Simulation summary

When pyridine adsorbed on bare wurtzite ZnO(10-10) (not dissociated, surface concentration 0.75E14 cm-2) is calculated with r2SCAN+rVV10, the Bader charge on the adsorbate (net, positive for electron loss) is 0.11 e and the VL shift upon adsorption is -1.16 eV. We ran r2SCAN+rVV10 on Ru(EtCp)2 adsorbed on bare cubic TaN(100), distorted (not dissociated, surface concentration 0.65E14 cm-2) (remark: the thin slab distorts; the surface is metastable, as it has a lower form) and found that its Bader charge on the adsorbate (net, positive for electron loss) is -0.04 e and its Φ(with adsorbate) − Φ(without adsorbate) is -0.66 eV. When atomic H adsorbed on Si-terminated CoSi2(111) precovered with 4.0 (Cp) per nm² (periodic surface cell of 1.49 square nanometres) is calculated with rev-vdW-DF2, the Bader charge on the adsorbate (net) is -0.29 e, the change in surface work function after adsorption is 0.00 eV and the wavenumber of the stiffest harmonic adsorbate mode is 1893 cm-1. We ran rev-vdW-DF2 on SiFI2 adsorbed on the Si-terminated (112) surface of tetragonal MoSi2 and found that its Bader charge on the adsorbate (net) is -0.34 e, its ΔΦ_ads at an area of 1.24 nm² per adsorbate is -0.08 eV and its wavenumber of the stiffest harmonic adsorbate mode is 789 cm-1. We ran rev-vdW-DF2 on Ni(PF3) adsorbed on Al/Ni-terminated NiAl(110) and found that its Bader charge on the adsorbate (net) is -0.53 e, its ΔΦ_ads at an area of 0.94 nm² per adsorbate is 0.26 eV and its wavenumber of the stiffest harmonic adsorbate mode is 817 cm-1. When SiMe3(NMe2) adsorbed on bare amorphous InGaZnO4 (not dissociated, surface concentration 0.86E14 cm-2) is calculated with r2SCAN+rVV10 (remark: one small patch, and a learned potential made the glass), the Bader charge on the adsorbate (net, positive for electron loss) is 0.15 e and the VL shift upon adsorption is -1.19 eV. We ran r2SCAN+rVV10 on OH on a chlorinated rutile TiO2(110) slab with 2.6 terminal and 2.6 bridging Cl per square nanometre (not dissociated, surface concentration 0.87E14 cm-2) (remark: a bond of the surface opens) and found that its Bader charge on the adsorbate (net, positive for electron loss) is -0.59 e, its VL shift upon adsorption is -0.14 eV and its adsorbate magnetic moment, Hirshfeld spin analysis, magnitude is 0.00 Bohr magnetons. When atomic F adsorbed on hydroxylated bixbyite In2O3(111), with 3.4 bridging OH per nm² (adsorbate surface density 0.56 × 10¹⁸ m⁻²) is calculated with r2SCAN+rVV10 (remark: the gap nearly closes, so it's sensitive to the cell and method), the Bader charge on the adsorbate (net, positive for electron loss) is -0.78 e, the VL shift upon adsorption is 0.48 eV and the adsorbate magnetic moment, Hirshfeld spin analysis, magnitude is 0.00 Bohr magnetons. When the HfCl4/Cu2O(111) adsorption system with a bare substrate (not dissociated, surface concentration 0.81E14 cm-2) is calculated with r2SCAN+rVV10 (remark: partly dissociated, with a bond stretched by over 18%; the gap nearly closes, so it's sensitive to the cell and method; a bond of the surface opens), the Bader charge on the adsorbate (net, positive for electron loss) is 0.05 e and the VL shift upon adsorption is 1.19 eV. When N2H4 on a Si(100)-(2×1) slab whose dimer atoms each carry one F (not dissociated, surface concentration 0.85E14 cm-2) is calculated with r2SCAN+rVV10, the Bader charge on the adsorbate (net, positive for electron loss) is 0.05 e and the VL shift upon adsorption is -0.71 eV. When H2O adsorbed on a free monolayer of WS2 (coverage 0.72 per nm², intact) is calculated with r2SCAN+rVV10, the Bader charge on the adsorbate (net, positive for electron loss) is -0.01 e and the VL shift upon adsorption is 0.25 eV. When SnF4 adsorbed on the α-cristobalite SiO2 (101) surface (4.9 single silanols nm⁻²) (not dissociated, surface concentration 0.61E14 cm-2) is calculated with r2SCAN+rVV10, the Bader charge on the adsorbate (net, positive for electron loss) is -0.15 e and the VL shift upon adsorption is 0.69 eV. We ran rev-vdW-DF2 on COH on Si-terminated TaSi2(10-12) and found that its Bader charge on the adsorbate (net) is -1.28 e, its ΔΦ_ads at an area of 1.53 nm² per adsorbate is -0.09 eV and its wavenumber of the stiffest harmonic adsorbate mode is 3578 cm-1. We ran rev-vdW-DF2 on the adsorbed acetylacetonato complex MoO2(acac) on Mo(110) (acac: acetylacetonate) and found that its Bader charge on the adsorbate (net) is -2.63 e, its ΔΦ_ads at an area of 1.75 nm² per adsorbate is -0.68 eV and its wavenumber of the stiffest harmonic adsorbate mode is 3071 cm-1. When Mo(CO)6 adsorbed on bare monoclinic ZrO2(-111) (coverage 0.75 per nm², intact) is calculated with r2SCAN+rVV10, the Bader charge on the adsorbate (net, positive for electron loss) is -0.20 e and the VL shift upon adsorption is 0.55 eV. When SiFN(CH3)2 adsorbed on the Ni/Si-terminated NiSi(111) surface is calculated with rev-vdW-DF2 (remark: the surface itself rearranges), the Bader charge on the adsorbate (net) is -0.35 e, the ΔΦ_ads at an area of 1.16 nm² per adsorbate is -0.65 eV and the wavenumber of the stiffest harmonic adsorbate mode is 3026 cm-1. We ran rev-vdW-DF2 on HF adsorbed on Al-terminated θ-CuAl2(001) precovered with 10.9 F per nm² (1.46 nm² cell) (remark: the surface itself rearranges; the layer rearranges into a lower form than its reference; the layer has a lower arrangement that the search missed; the search may have missed a lower arrangement of the layer; may include a further rebuilding of the surface) and found that its Bader charge on the adsorbate (net) is -0.10 e, its change in surface work function after adsorption is -0.21 eV and its wavenumber of the stiffest harmonic adsorbate mode is 1953 cm-1. When CoI on the (0001) surface of cobalt is calculated with rev-vdW-DF2, the Bader charge on the adsorbate (net) is -0.12 e, the ΔΦ_ads at an area of 0.85 nm² per adsorbate is -0.59 eV and the wavenumber of the stiffest harmonic adsorbate mode is 225 cm-1. We ran r2SCAN+rVV10 on H atom adsorbed on an otherwise clean β-Si3N4(0001) slab (adsorbate surface density 0.67 × 10¹⁸ m⁻²) (remark: the surface is metastable, as it has a lower form) and found that its Bader charge on the adsorbate (net, positive for electron loss) is 0.40 e, its VL shift upon adsorption is -0.14 eV and its adsorbate magnetic moment, Hirshfeld spin analysis, magnitude is 0.00 Bohr magnetons. When the SiF4/InP(110) adsorption system with a bare substrate (not dissociated, surface concentration 0.68E14 cm-2) is calculated with r2SCAN+rVV10, the Bader charge on the adsorbate (net, positive for electron loss) is -0.08 e and the VL shift upon adsorption is -0.07 eV. We ran rev-vdW-DF2 on Ni(CH2CHCH2)(CH2CCH2) on Si-terminated NiSi2(111) and found that its Bader charge on the adsorbate (net) is -1.24 e, its ΔΦ_ads at an area of 1.15 nm² per adsorbate is -0.59 eV and its wavenumber of the stiffest harmonic adsorbate mode is 3115 cm-1. When Ru(dmbd) adsorbed on Ru(0001) (dmbd: 2,3-dimethylbutadiene) is calculated with rev-vdW-DF2, the Bader charge on the adsorbate (net) is 0.15 e, the ΔΦ_ads at an area of 1.02 nm² per adsorbate is -1.06 eV and the wavenumber of the stiffest harmonic adsorbate mode is 3116 cm-1. We ran rev-vdW-DF2 on NH2 adsorbed on Ir(211) and found that its Bader charge on the adsorbate (net) is -0.22 e, its ΔΦ_ads at an area of 1.09 nm² per adsorbate is -0.56 eV and its wavenumber of the stiffest harmonic adsorbate mode is 3450 cm-1. We ran rev-vdW-DF2 on BH2 on the (211) surface of rhodium and found that its Bader charge on the adsorbate (net) is -0.03 e, its ΔΦ_ads at an area of 1.07 nm² per adsorbate is 0.00 eV and its wavenumber of the stiffest harmonic adsorbate mode is 1685 cm-1.